crystal	space group	case	method	result
Lu10CuAu	I4/mmm, tetragonal	-	DFT-HSE06	electronic density of states near the Fermi level (within about 0.4 eV) 1.002 states/eV per atom
Y6Zn4InGa	C2/m, monoclinic	-	vdW-DF-cx	electronic density of states near the Fermi level (within about 0.4 eV) 0.781 states/eV per atom
Hf2Zr3VN6	P-62m, hexagonal	-	PBEsol+SOC	electronic density of states near the Fermi level (within about 0.4 eV) 0.385 states/eV per atom; highest spin moment of any atom 0.638 μ_B; magnitude of the largest atomic orbital magnetic moment 0.006 μ_B
RhPtNi2Cu4	Fmm2, orthorhombic	-	DFT-PBEsol	electronic density of states near the Fermi level (within about 0.4 eV) 1.099 states/eV per atom; degree of spin polarisation around EF -18.42 %; Hill-averaged shear modulus GH 74.20 GPa; Young's modulus E in the Hill approximation 198.7 GPa; highest Γ-point phonon frequency of the simulation cell 268.5 cm⁻¹; highest spin moment of any atom 0.429 μ_B
Ca4TeSI2	P2/m, monoclinic	-	optPBE-vdW	electronic density of states near the Fermi level (within about 0.4 eV) 0.511 states/eV per atom
9R-BaRuO3	R-3m, rhombohedral	-	WC	electronic density of states near the Fermi level (within about 0.4 eV) 0.598 states/eV per atom
Ga2Sb4N3As3	Pmm2	-	DFT-r2SCAN	electronic density of states near the Fermi level (within about 0.4 eV) 0.237 states/eV per atom
LaYPd2	Pm, monoclinic	-	DFT-HSE06	electronic density of states near the Fermi level (within about 0.4 eV) 0.542 states/eV per atom
B2 RuAl	-	-	DFT-HSE06	electronic density of states near the Fermi level (within about 0.4 eV) 0.599 states/eV per atom
Hf3N2	C2/m	-	rVV10	electronic density of states near the Fermi level (within about 0.4 eV) 0.352 states/eV per atom; highest Γ-point phonon frequency of the simulation cell 502.4 cm⁻¹
Sr2MgZn	Cmmm, orthorhombic	-	DFT-PBEsol	electronic density of states near the Fermi level (within about 0.4 eV) 0.775 states/eV per atom
Ru2PdPtO8	Immm, orthorhombic	-	r²SCAN+rVV10	electronic density of states near the Fermi level (within about 0.4 eV) 0.572 states/eV per atom
Sc2HfInC	P4/mmm	-	DFT-PBEsol	electronic density of states near the Fermi level (within about 0.4 eV) 0.405 states/eV per atom
Pt4AlGa3Ge4	P-43m, cubic	uniaxial strain ∥ [001]: +2%, transverse dimensions constant	DFT-r2SCAN	electronic density of states near the Fermi level (within about 0.4 eV) 0.298 states/eV per atom; strain energy per atom 3.314 meV/atom; longitudinal stress in uniaxial tension (+) or compression (−) 3.014 GPa
ScRh2Ge2	I4/mmm	-	DFT (LDA)	electronic density of states near the Fermi level (within about 0.4 eV) 0.508 states/eV per atom
Na2FeBr4	Cmmm, orthorhombic	-	WC	electronic density of states near the Fermi level (within about 0.4 eV) 0.448 states/eV per atom; degree of spin polarisation around EF -99.99 %; highest spin moment of any atom 3.385 μ_B
Co2MnFe	P4/mmm	-	DFT-r2SCAN	electronic density of states near the Fermi level (within about 0.4 eV) 0.523 states/eV per atom; degree of spin polarisation around EF 19.85 %; highest Γ-point phonon frequency of the simulation cell 327.1 cm⁻¹; highest spin moment of any atom 3.171 μ_B
ZnTa3B8	P6/mmm, hexagonal	lattice fixed to that of MgTa3B8	DFT-PBEsol	electronic density of states near the Fermi level (within about 0.4 eV) 0.230 states/eV per atom
Ca2Fe4B4ON	Cmmm	-	BEEF-vdW	electronic density of states near the Fermi level (within about 0.4 eV) 0.435 states/eV per atom; degree of spin polarisation around EF -41.81 %; highest spin moment of any atom 1.431 μ_B
ZrPd4Pt4	Cm, monoclinic	-	mBEEF	electronic density of states near the Fermi level (within about 0.4 eV) 0.854 states/eV per atom
Ti3TaO7	C2221, orthorhombic	-	DFT-PBEsol	electronic density of states near the Fermi level (within about 0.4 eV) 0.618 states/eV per atom; degree of spin polarisation around EF 30.63 %; highest spin moment of any atom 0.374 μ_B
Hf2TaNb3N6	R32, rhombohedral	-	AM05	electronic density of states near the Fermi level (within about 0.4 eV) 0.317 states/eV per atom
TaNi2	Fd-3m, cubic	-	PBEsol+SOC	electronic density of states near the Fermi level (within about 0.4 eV) 1.250 states/eV per atom
In3GaSb2As6	P3m1, trigonal	-	AM05	electronic density of states near the Fermi level (within about 0.4 eV) 0.176 states/eV per atom